compound  symmetry  case  theory  remark  surface energy [J/m2]  experiment
cobalt (Co)  #225  (110)-oriented surface, slab thickness = 16.2 Å  MEAM (force field)  -  2.09  Co (Fm-3m): mean surface energy = 1.95 J/m² (solid at melting point)
NbMoCN(11-20) surface  #156  slab thickness = 5.9 Å  SevenNet-0 (machine-learned potential)  -  1.64  -
BiSbSTe2(010) surface  #12  slab thickness = 6.3 Å  PET-OMAD-S+D3(BJ) (machine-learned potential)  -  0.76  -
Sr2HfTiO6(100) surface  #87  slab thickness = 8.3 Å  PBEsol+U  doubtful: it includes the strain energy of another functional's geometry  1.38  -
BaHgPb  C2/m  (001) surface, 18.3 Å film  r²SCAN+rVV10  doubtful: it includes the strain energy of another functional's geometry  0.58  -
In2Al3P5(100) surface  #44  slab thickness = 4.0 Å  MACE-MPA-0 (machine-learned potential)  -  0.61  -
Y2Ni2BiSb(11-20) surface  #160  slab thickness = 6.7 Å  DFT-PBEsol  -  1.36  -
baddeleyite-type TaNO(010) surface  -  slab thickness = 7.6 Å  r²SCAN+D3(BJ)-ATM  -  3.61  -
zinc blende gallium nitride(110) surface  -  slab thickness = 11.0 Å  PBEsol+D3(BJ)  doubtful: it includes the strain energy of another functional's geometry  2.49  -
hcp nickel(0001) surface  -  slab thickness = 12.1 Å  CHGNet 0.3.0 (machine-learned potential)  -  1.71  Ni (Fm-3m): mean surface energy = 2.28 J/m² (crystal-vapor)
Co2PtNi2(11-20) surface  #160  slab thickness = 5.1 Å  DFT-PBE  doubtful: it includes the strain energy of another functional's geometry  2.42  -
PtCu2(100) surface  #139  slab thickness = 4.1 Å  DFT-PBEsol  doubtful: the cell's symmetry or starting geometry may have kept it from a lower structure  2.13  -